DFT results

* Ag8In3 (space group C2/m), (100) surface, 9.0 Å film: PET-OMAD-S (machine-learned potential) surface energy σ 1.06 J/m²
* KInO2 (space group #194), (11-20) face, slab thickness = 6.6 Å: r2SCAN+D4 surface energy σ 1.03 J/m²
* Hf2ZrO (space group #52), (110) face, slab thickness = 9.4 Å: SevenNet-l3i5 (machine-learned potential) surface energy σ 1.02 J/m²
* LaIrIn2 (space group #63), (010) face, slab thickness = 15.3 Å: rev-vdW-DF2 (remark: doubtful: it includes the strain energy of another functional's geometry) surface energy σ 0.97 J/m²
* CaCu9Cd2 (space group #127), (100) face, slab thickness = 4.1 Å: HSE06 (remark: doubtful: it includes the strain energy of another functional's geometry) surface energy σ 1.22 J/m²
* Ba6NiCu (space group #163), (10-10) face, slab thickness = 13.2 Å: PBEsol surface energy σ 0.40 J/m²
* B4P2AsSb (space group #8), (010) face, slab thickness = 8.4 Å: PBEsol surface energy σ 1.64 J/m²
* Rh2PdSn (space group #139), (100) face, slab thickness = 6.1 Å: mBEEF (remark: doubtful: it includes the strain energy of another functional's geometry) surface energy σ 1.57 J/m²
* PdAu3 (space group #194), (0001) face, slab thickness = 9.4 Å: AM05 (remark: doubtful: it includes the strain energy of another functional's geometry) surface energy σ 1.33 J/m²
* V4Rh4Co (space group I4/mmm), (001) surface, 3.6 Å film: HISS (remark: doubtful: it includes the strain energy of another functional's geometry) surface energy σ 2.68 J/m²
* Sc2RuZn2 (space group I4/mmm), (110) surface, 9.1 Å film: BEEF-vdW (remark: doubtful: it includes the strain energy of another functional's geometry) surface energy σ 1.30 J/m²
* Mg2La8In (space group C2/m), (110) surface, 10.4 Å film: PBEsol surface energy σ 0.93 J/m²
* Y5Bi4Se (space group #87), (110) face, slab thickness = 20.6 Å: vdW-DF2 (remark: doubtful: it includes the strain energy of another functional's geometry) surface energy σ 0.68 J/m²
* Mg2InN (space group #194), (11-20) face, slab thickness = 4.8 Å: HSE06 (remark: doubtful: it includes the strain energy of another functional's geometry) surface energy σ 1.30 J/m²
* ZnAl3 (space group #12), (010) face, slab thickness = 7.0 Å: PET-OMat-S (machine-learned potential) surface energy σ 0.86 J/m²
* RuNi8 (space group #139), (101) face, slab thickness = 12.7 Å: HSE06 (remark: doubtful: it includes the strain energy of another functional's geometry) surface energy σ 1.90 J/m²